Relaxed structures from a DFT study of Ir on Ga's site in InGaAs2 (P-4m2)

They can include metastable forms and reference structures, such as a clean host or a free molecule. Learned potentials proposed many of the starting structures, and made any amorphous part.

A periodic cell (As128Ga63In64Ir, charge +1, net moment 1 μB), relaxed in r2SCAN:
256
Lattice="-16.6122 0 11.8448 16.6122 0 11.8448 0 16.6122 -11.8448" pbc="T T T"
In 0.021 16.606 -11.813
As -0.004 14.513 -10.244
As 2.076 16.601 -7.633
As -2.081 16.6 -7.52
In -0.007 12.447 -5.924
In -4.162 16.61 -5.914
In 8.314 16.61 -5.914
As 0.002 6.226 -4.32
As -4.155 10.381 -4.325
As -0.002 10.377 -4.322
As 4.154 10.377 -4.322
As -8.315 14.542 -4.314
As -4.159 14.532 -4.323
As 0.009 14.535 -4.339
As 4.143 14.535 -4.339
As 8.311 14.532 -4.323
Ga 2.076 6.235 -2.958
Ga -6.23 10.383 -2.961
Ga -2.08 10.386 -2.965
Ga 2.076 10.387 -2.964
Ga -6.236 14.536 -2.957
Ga -2.078 14.545 -2.971
Ga 2.076 14.538 -2.965
Ga 6.23 14.545 -2.971
Ga 10.388 14.536 -2.957
Ga -2.065 6.228 -2.949
Ga -10.395 14.537 -2.949
As -2.083 8.311 -1.599
As 2.076 8.311 -1.599
As -6.228 12.458 -1.599
As -2.073 12.467 -1.608
As 2.076 12.463 -1.602
As 6.225 12.467 -1.608
In -4.153 4.156 0.006
In 0.021 4.159 0.032
In 4.131 4.159 0.032
In -4.157 8.31 0.001
In -0.005 8.324 -0.01
In 4.157 8.324 -0.01
In 8.309 8.31 0.001
In -8.303 12.455 0.001
In -4.15 12.464 -0.004
In -0.001 12.467 -0.005
In 4.153 12.467 -0.005
In 8.302 12.464 -0.004
In 12.455 12.455 0.001
In -12.482 16.606 0.032
In -8.308 16.609 0.006
In 12.46 16.609 0.006
As -4.128 2.077 1.601
As -8.311 6.227 1.596
As -4.159 6.234 1.6
As 8.31 6.234 1.6
As -0.004 6.252 1.601
As 4.156 6.252 1.601
As -12.458 10.373 1.597
As -8.307 10.378 1.597
As -4.153 10.387 1.597
As -0.002 10.393 1.597
As 4.154 10.393 1.597
As 8.305 10.387 1.597
As 12.459 10.378 1.597
As -12.456 14.513 1.6
As -8.302 14.531 1.6
As -4.15 14.538 1.596
As 0 14.541 1.597
As 4.152 14.541 1.597
As 8.302 14.538 1.596
As 12.454 14.531 1.6
As 0.108 2.076 1.688
As 4.044 2.077 1.688
Ga 2.076 6.312 2.944
Ga -14.536 14.454 2.944
Ga -6.219 2.077 2.97
Ga -2.067 2.076 2.998
Ir 2.076 2.077 3.046
Ga 6.219 2.077 2.998
Ga -6.235 6.231 2.961
Ga -2.084 6.244 2.959
Ga 6.235 6.244 2.959
Ga 10.387 6.231 2.961
Ga -10.382 10.375 2.96
Ga -6.23 10.383 2.961
Ga -2.079 10.39 2.96
Ga 2.076 10.413 2.955
Ga 6.23 10.39 2.96
Ga 10.382 10.383 2.961
Ga -10.377 14.521 2.959
Ga -6.225 14.534 2.961
Ga -2.075 14.539 2.96
Ga 2.076 14.547 2.958
Ga 6.227 14.539 2.96
Ga 10.377 14.534 2.961
Ga 14.529 14.521 2.959
As 2.076 4.165 4.212
As -6.231 4.154 4.325
As -2.081 4.165 4.324
As 6.232 4.165 4.324
As -10.384 8.3 4.325
As -6.236 8.305 4.325
As -2.082 8.314 4.324
As 6.234 8.314 4.324
As 10.387 8.305 4.325
As 2.076 8.352 4.334
As -14.536 12.413 4.334
As -10.378 12.451 4.324
As -6.225 12.46 4.325
As -2.077 12.465 4.325
As 2.076 12.478 4.326
As 6.229 12.465 4.324
As 10.377 12.46 4.325
As 14.53 12.451 4.324
As -10.38 16.6 4.324
In -8.311 0.002 5.928
In 0.006 0.001 5.9
In 4.145 0.001 5.9
In -12.46 4.15 5.925
In -8.311 4.151 5.928
In -4.162 4.156 5.931
In 0.006 4.152 5.9
In 4.145 4.152 5.9
In 8.314 4.156 5.93
In 12.463 4.151 5.928
In -12.459 8.302 5.923
In -8.312 8.301 5.928
In -4.159 8.309 5.922
In -0.007 8.318 5.92
In 4.158 8.318 5.92
In 8.311 8.309 5.922
In 12.463 8.301 5.928
In 16.611 8.302 5.923
In -12.454 12.447 5.92
In -8.301 12.456 5.922
In -4.149 12.464 5.928
In -0.001 12.463 5.923
In 4.153 12.464 5.923
In 8.301 12.464 5.927
In 12.453 12.456 5.922
As -12.462 2.076 7.527
As -8.314 2.077 7.53
As -4.158 2.077 7.521
As 0.009 2.077 7.498
As 4.142 2.077 7.498
As 8.31 2.077 7.521
As 12.466 2.077 7.53
As -12.462 6.226 7.525
As -8.315 6.223 7.531
As -4.159 6.233 7.522
As 0.009 6.23 7.506
As 4.143 6.23 7.506
As 8.31 6.233 7.522
As 12.467 6.223 7.531
As -8.305 10.381 7.52
As -4.155 10.384 7.52
As -0.002 10.388 7.523
As 4.154 10.388 7.523
As 8.307 10.384 7.52
As -4.145 14.542 7.531
As 0.002 14.539 7.525
As 4.15 14.539 7.525
Ga -14.536 2.076 8.891
Ga -10.392 2.077 8.895
Ga -6.237 2.077 8.889
Ga -2.077 2.076 8.872
Ga 2.076 2.077 8.876
Ga 6.228 2.077 8.872
Ga 10.388 2.077 8.889
Ga 14.544 2.076 8.895
Ga -10.395 6.228 8.896
Ga -6.236 6.23 8.888
Ga -2.078 6.22 8.874
Ga 2.076 6.227 8.88
Ga 6.23 6.22 8.874
Ga 10.388 6.23 8.888
Ga -10.381 10.386 8.88
Ga -6.23 10.383 8.883
Ga -2.08 10.379 8.88
Ga 2.076 10.378 8.88
Ga 6.232 10.379 8.88
Ga -2.065 14.537 8.896
Ga 2.076 14.531 8.886
As -6.232 0.001 10.25
As -2.074 0.005 10.239
As 2.076 0.003 10.24
As 6.226 0.005 10.239
As 10.384 0.001 10.25
As -2.074 4.148 10.239
As 6.226 4.148 10.239
As -6.232 4.152 10.25
As 2.076 4.15 10.24
As 10.384 4.152 10.25
As -10.377 8.311 10.245
As -6.228 8.307 10.246
As -2.073 8.298 10.237
As 2.076 8.302 10.243
As 6.225 8.299 10.237
As 10.38 8.307 10.246
As -6.232 12.458 10.246
As -2.083 12.455 10.245
As 2.076 12.454 10.246
As 6.235 12.455 10.245
As -10.396 0.009 10.271
As -10.396 4.144 10.271
As 14.548 4.144 10.27
As -14.536 4.153 10.256
In -4.152 0.002 11.843
In 0 0.003 11.841
In 4.151 0.003 11.841
In 8.304 0.002 11.843
In -4.152 4.151 11.843
In 0 4.15 11.841
In 4.151 4.15 11.841
In 8.304 4.151 11.843
In -4.15 8.302 11.841
In -0.001 8.298 11.84
In 4.153 8.298 11.84
In 8.302 8.301 11.84
In -0.005 12.441 11.835
In 4.157 12.441 11.835
In -8.308 4.156 11.851
As -8.332 2.077 13.446
As -4.164 2.077 13.444
As -0.004 2.076 13.443
As 4.155 2.077 13.443
As 8.316 2.077 13.444
As -4.15 6.227 13.441
As 0 6.224 13.441
As 4.152 6.224 13.441
As -0.002 10.373 13.442
Ga -6.241 2.077 14.815
Ga -2.082 2.076 14.808
Ga 2.076 2.076 14.806
Ga 6.234 2.077 14.808
Ga -2.075 6.226 14.805
Ga 2.076 6.218 14.803
Ga 6.227 6.226 14.805
Ga -2.079 10.375 14.805
Ga 2.076 10.352 14.799
As -6.229 -0.001 16.17
As -2.077 0.002 16.169
As 2.076 0.005 16.17
As 6.229 0.002 16.169
As 10.381 -0.001 16.17
As 2.076 4.148 16.17
As -6.229 4.154 16.17
As -2.077 4.151 16.169
As 6.229 4.151 16.169
As -2.077 8.3 16.169
As 2.076 8.287 16.171
In -4.149 0.002 17.773
In 0 0.003 17.77
In 4.152 0.003 17.77
In 0 4.15 17.77
As 0.002 2.076 19.372
As -2.064 0.009 22.115
As 2.076 0 22.1

A periodic cell (As128Ga63In64Ir, net moment 2 μB), relaxed in r2SCAN:
256
Lattice="-16.6122 0 11.8448 16.6122 0 11.8448 0 16.6122 -11.8448" pbc="T T T"
As -0.005 14.517 -10.241
As -2.096 16.608 -7.525
In 0.002 8.296 -5.915
In -0.004 12.451 -5.924
In -4.164 16.607 -5.919
As 0.005 6.223 -4.308
As -4.155 10.381 -4.325
As -0.002 10.378 -4.322
As 4.154 10.378 -4.322
As -8.314 14.54 -4.313
As -4.158 14.531 -4.325
As 0.007 14.546 -4.35
As 4.145 14.546 -4.35
As 8.31 14.531 -4.325
Ga -6.23 10.383 -2.961
Ga -2.079 10.384 -2.963
Ga 2.076 10.383 -2.961
Ga 6.231 10.384 -2.963
Ga -6.232 14.534 -2.959
Ga -2.071 14.544 -2.977
Ga 2.076 14.539 -2.978
Ga 6.223 14.544 -2.977
Ga 10.384 14.534 -2.959
Ga -2.069 6.224 -2.945
Ga 2.076 6.219 -2.934
Ga -10.391 14.541 -2.945
As -2.082 8.31 -1.597
As 2.076 8.309 -1.593
As -6.228 12.458 -1.597
As -2.073 12.467 -1.609
As 2.076 12.465 -1.607
As 6.225 12.467 -1.609
In -4.162 4.156 0.002
In -4.157 8.31 0.003
In -0.006 8.317 -0.003
In 4.157 8.317 -0.002
In 8.309 8.31 0.003
In -8.303 12.456 0.003
In -4.148 12.464 -0.004
In 0.001 12.467 -0.006
In 4.151 12.467 -0.006
In 8.3 12.464 -0.004
In 12.455 12.456 0.003
In -8.298 16.609 0.002
In 12.451 16.609 0.002
In 0.003 0.019 0.058
In 0.003 4.134 0.058
In 4.149 4.134 0.059
As -4.192 2.077 1.592
As -8.315 6.226 1.596
As -4.161 6.233 1.599
As -0.005 6.249 1.603
As 4.157 6.249 1.603
As 8.313 6.233 1.6
As -12.459 10.372 1.598
As -8.308 10.377 1.599
As -4.152 10.388 1.599
As -0.001 10.394 1.597
As 4.153 10.394 1.597
As 8.304 10.388 1.599
As 12.46 10.377 1.599
As -12.455 14.517 1.603
As -8.299 14.532 1.6
As -4.145 14.539 1.596
As 0.002 14.543 1.594
As 4.15 14.543 1.594
As 8.298 14.54 1.596
As 12.451 14.532 1.599
As 0.011 2.077 1.722
As 4.141 2.077 1.722
Ga -2.133 2.077 2.968
Ir 2.076 2.077 2.961
Ga -6.238 6.228 2.96
Ga -2.084 6.237 2.961
Ga 6.236 6.237 2.961
Ga 2.076 6.286 2.955
Ga -10.384 10.374 2.963
Ga -6.23 10.383 2.961
Ga -2.076 10.391 2.963
Ga 2.076 10.409 2.96
Ga 6.228 10.391 2.963
Ga 10.382 10.383 2.961
Ga -14.536 14.479 2.955
Ga -10.376 14.529 2.962
Ga -6.222 14.537 2.96
Ga -2.071 14.542 2.961
Ga 2.076 14.549 2.96
Ga 6.223 14.542 2.961
Ga 10.374 14.537 2.96
Ga 14.528 14.529 2.961
As 2.076 0.012 4.201
As 2.076 4.141 4.201
As -6.241 4.153 4.325
As -2.096 4.158 4.32
As 6.248 4.158 4.32
As -10.387 8.298 4.327
As -6.236 8.305 4.324
As -2.081 8.314 4.323
As 2.076 8.345 4.33
As 6.232 8.314 4.323
As 10.388 8.305 4.324
As -14.536 12.421 4.33
As -10.38 12.452 4.324
As -6.224 12.461 4.324
As -2.073 12.467 4.327
As 2.076 12.479 4.328
As 6.225 12.467 4.327
As 10.376 12.461 4.324
As 14.532 12.452 4.323
As -10.364 16.607 4.32
In -8.314 0.001 5.929
In 0.018 0.004 5.864
In 4.134 0.003 5.864
In -12.463 4.148 5.934
In 0.018 4.15 5.865
In 4.134 4.15 5.864
In -8.314 4.152 5.929
In -4.164 4.158 5.926
In 8.316 4.158 5.925
In 12.467 4.152 5.929
In -12.462 8.296 5.93
In -8.311 8.3 5.927
In -4.157 8.309 5.92
In -0.004 8.314 5.921
In 4.156 8.314 5.921
In 8.309 8.309 5.92
In 12.463 8.3 5.927
In -12.456 12.451 5.921
In -8.303 12.456 5.92
In -4.149 12.465 5.927
In 0.002 12.469 5.93
In 4.151 12.469 5.93
In 8.301 12.465 5.927
In 12.455 12.456 5.92
In -8.296 16.607 5.925
As -12.464 2.077 7.54
As -8.313 2.077 7.53
As -4.157 2.077 7.516
As 0.008 2.077 7.477
As 4.144 2.077 7.477
As 8.309 2.077 7.516
As 12.465 2.077 7.53
As -12.465 6.223 7.537
As -8.314 6.225 7.532
As -4.158 6.234 7.52
As 0.007 6.22 7.495
As 4.145 6.22 7.495
As 8.31 6.234 7.52
As 12.466 6.225 7.531
As -8.305 10.381 7.52
As -4.155 10.384 7.52
As -0.002 10.388 7.523
As 4.154 10.388 7.523
As 8.307 10.385 7.52
As -4.146 14.54 7.532
As 0.005 14.543 7.537
As 4.147 14.543 7.537
Ga -14.536 2.077 8.915
Ga -10.386 2.077 8.9
Ga -6.23 2.077 8.884
Ga -2.067 2.077 8.857
Ga 2.076 2.077 8.852
Ga 6.219 2.077 8.857
Ga 10.382 2.077 8.884
Ga 14.539 2.077 8.9
Ga -10.391 6.224 8.9
Ga -6.232 6.231 8.886
Ga -2.071 6.222 8.868
Ga 2.076 6.226 8.867
Ga 6.223 6.222 8.867
Ga 10.384 6.232 8.886
Ga -6.23 10.383 8.884
Ga -2.079 10.381 8.882
Ga 2.076 10.383 8.883
Ga 6.231 10.381 8.882
Ga -2.069 14.541 8.9
Ga 2.076 14.546 8.911
As -6.225 -0.001 10.245
As -2.07 0.006 10.231
As 2.076 0.005 10.228
As 6.222 0.006 10.231
As 10.377 -0.001 10.245
As -2.07 4.148 10.231
As 2.076 4.148 10.228
As 6.222 4.148 10.231
As -6.225 4.154 10.245
As 10.377 4.154 10.245
As -10.378 8.31 10.248
As -6.228 8.308 10.248
As -2.073 8.298 10.236
As 2.076 8.3 10.238
As 6.225 8.299 10.236
As 10.38 8.308 10.248
As -6.232 12.458 10.248
As -2.082 12.455 10.248
As 6.234 12.455 10.248
As -10.393 0.007 10.273
As -14.536 4.144 10.291
As -10.393 4.146 10.273
As 14.545 4.146 10.273
As 2.076 12.456 10.252
In -4.144 0.002 11.838
In 0.004 0.003 11.833
In 4.148 0.003 11.833
In 8.296 0.002 11.838
In 0.004 4.15 11.833
In 4.148 4.15 11.833
In -8.299 4.156 11.847
In -4.144 4.151 11.838
In 8.296 4.151 11.838
In -4.148 8.302 11.841
In 0.001 8.298 11.839
In 4.152 8.298 11.839
In 8.3 8.302 11.841
In -0.005 12.449 11.842
In 4.158 12.448 11.842
In -12.463 0.019 11.903
As -8.268 2.077 13.437
As -4.134 2.077 13.44
As 0.006 2.077 13.438
As 4.146 2.077 13.438
As 8.286 2.077 13.44
As -4.145 6.226 13.441
As 0.002 6.222 13.439
As 4.15 6.222 13.439
As -0.001 10.372 13.442
Ga -10.327 2.077 14.813
Ga -6.203 2.077 14.808
Ga -2.064 2.077 14.807
Ga 2.076 2.077 14.806
Ga 6.216 2.077 14.807
Ga 10.355 2.077 14.808
Ga -6.222 6.228 14.805
Ga -2.071 6.224 14.806
Ga 2.076 6.216 14.805
Ga 6.223 6.224 14.806
Ga -2.076 10.374 14.808
Ga 2.076 10.356 14.804
As -6.219 0 16.17
As -2.069 0.003 16.174
As 2.076 0.006 16.175
As 6.222 0.003 16.174
As 10.371 0 16.17
As 2.076 4.147 16.175
As -6.219 4.153 16.17
As -2.069 4.15 16.174
As 6.222 4.15 16.174
As -2.073 8.298 16.172
As 2.076 8.286 16.173
In -4.146 0.001 17.774
In 0.003 0.005 17.779
In 4.149 0.005 17.779
In 0.003 4.148 17.779
As 0.004 2.077 19.385
As -2.067 0.007 22.118
As 2.076 0.009 22.135
